Computed values

| Compound | Symmetry | Case | Functional | Remark | Lowest optical phonon at the zone centre (negative if imaginary) [cm⁻¹] |
|---|---|---|---|---|---|
| FeCo2InN | P4/mmm | - | hybrid DFT (HSE06) | doubtful | 147.9 |
| C10H12O8 | P-1 | at 6 GPa | rVV10 | - | 83.04 |
| C3H3BrN2O3 | P2_1/m | - | rVV10 | - | 38.69 |
| CdSnO3 (cadmium metastannate) | R32 | on the lattice of ZnSnO3 | DFT-PBEsol | - | 91.15 |
| MnVO4 | Cmmm | - | PET-OMat-S (machine-learned potential) | - | 102.0 |
| Cd2S3Sn2Te | P4mm | - | MACE-MPA-0 (machine-learned potential) | - | -104.8 |
| BiGaCl6 | R-3 | - | PET-OMat-S+D3(BJ) (machine-learned potential) | - | 62.16 |
| AgReO4 (silver(I) perrhenate) | I4_1cd | - | MACE-MPA-0+D3(BJ) (machine-learned potential) | - | 26.43 |
| CoMoNb | I4mm | - | DFT (r2SCAN) | - | 133.2 |
| AgBr7K2 | I4/mmm | - | PET-OMat-S (machine-learned potential) | - | -32.41 |
| Cd2Pb3S4Se | R3m | - | PET-OMat-S (machine-learned potential) | - | -35.44 |
| K2O (dipotassium monoxide) | - | nanosheet | CHGNet 0.3.0+D3(BJ) (machine-learned potential) | - | 88.56 |
| Sm2YMn4Sn4 | Immm | - | PET-OMat-S (machine-learned potential) | - | 42.94 |
| SnGe3 | P-4m2 | - | GFN1-xTB (tight binding) | - | 48.38 |
| NNbO2Pb | P4/mmm | - | DFT-PBEsol | - | -334.7 |
| CdCoO2 | P4/mmm | - | MACE-MPA-0 (machine-learned potential) | - | -49.51 |
| GeS10SiTl4 | P1 | - | PET-OMat-S (machine-learned potential) | - | 18.68 |
| BiGaTe2 | R-3m | - | DFT (LDA) | - | 53.51 |
| In5GaAs4Sb2 | P3m1 | - | DFT-PBEsol | - | 24.78 |
| N2Sc3Sn | P6_3/mmc | - | HISS | - | 63.94 |
| AmCl2 | P2_1/c | - | DFT-PBEsol | - | 42.61 |
| ordered PbS0.2Se0.8 | C2/m | - | GFN1-xTB (tight binding) | - | -59.55 |
| Cu2LaNi | R3m | - | PET-OMat-S (machine-learned potential) | - | 72.99 |
| CTe2 (carbon ditelluride) | Pbcn | at 1 GPa | r2SCAN+D3(BJ) | - | 11.10 |